Computed values

Task: estimate the rev-vdW-DF2//r²SCAN+rVV10 result for the reaction Si-H* + SiHCl3 → Si-Cl* + SiH2Cl2 (ligand's swap with surface hydrogen) on Si(100)-(2×1), with one H on each dimer atom (1.18 nm² cell) (remark: not checked against measurements).
Answer: adsorption energy before reaction (negative if bound) -0.34 eV, reaction energy (from the separated reactants to the separated products) -0.03 eV, reaction energy (from the separated reactants to the adsorbed products, before desorption) -0.29 eV and desorption energy of the gaseous product 0.26 eV

Task: estimate the HSE06-D3(BJ)//r²SCAN+rVV10 result for the reaction O-HfI3* + H → O-HfI2* + HI (ligand's removal by a hydrogen atom; following O-H* + HfI4 → O-HfI3* + HI; the grafted Hf is bonded to one O and one OH of the surface) on α-cristobalite SiO2(101) with single silanols (one OH per surface Si) at 4.9 per nm² (in-plane supercell area 1.63 nm²) (remark: not checked against measurements).
Answer: adsorption energy before reaction (negative if bound) 0.01 eV, reaction energy (from the separated reactants to the separated products) 0.63 eV, reaction energy (from the separated reactants to the adsorbed products, before desorption) -0.21 eV and desorption energy of the gaseous product 0.85 eV